Computed values

Task: estimate the r2SCAN result for Y2SnN [P6_3/mmc, no. 194].
Answer: zz component of the Y electric-field-gradient tensor in its principal axis system 1.11 ×10²¹ V/m², yttrium electric field gradient (EFG) asymmetry parameter 0.00, zz component of the Sn electric-field-gradient tensor in its principal axis system -35.5 ×10²¹ V/m², tin electric field gradient (EFG) asymmetry parameter 0.00, zz component of the N electric-field-gradient tensor in its principal axis system 0.20 ×10²¹ V/m² and nitrogen electric field gradient (EFG) asymmetry parameter 0.00

Q: What does r2SCAN give for NaAgNpS3 [P2_1/m, no. 11]?
A: The E_above_hull is 20 meV/atom, the cohesive energy per atom is 4.22 eV per atom, the theoretical density is 5.38 g/cc and the formation energy per atom including spin-orbit coupling is -1.349 eV per atom.

Task: estimate the r2SCAN result for LaCu2Si2 [I4/mmm].
Answer: interband imaginary permittivity ε″ at 0.5 eV 13, interband imaginary permittivity ε″ at 0.75 eV 18, interband imaginary permittivity ε″ at 1 eV 15, interband imaginary permittivity ε″ at 1.25 eV 19, interband imaginary permittivity ε″ at 1.5 eV 19 and interband imaginary permittivity ε″ at 2 eV 16

Task: estimate the r2SCAN result for Sc3Ru2RhSn3 [P-62m, no. 189].
Answer: V/N 19 Å^3/atom

Q: What does r2SCAN give for BaCaCuS3 [C2/m, no. 12]?
A: The 5d-projected local density of states at the Fermi level per eV per barium atom is 0.076, the 3d-projected local density of states at the Fermi level per eV per calcium atom is 0.068, the 3d-projected local density of states at the Fermi level per eV per copper atom is 0.88 and the 3p-projected local density of states at the Fermi level per eV per sulfur atom is 0.60.

Q: What does r2SCAN give for Ta4Cr3 [P6/mmm]?
A: The shortest Cr–Cr bond length is 2.45 angstrom and the shortest Ta–Ta bond length is 2.58 angstrom.

Task: estimate the r2SCAN result for BaCaMg2Au4 [R-3m, no. 166].
Answer: DOS(EF) 0.45 per eV per atom

Q: What does r2SCAN give for Sc4Co2Rh [R-3m, no. 166]?
A: The V/N is 18 Å^3/atom.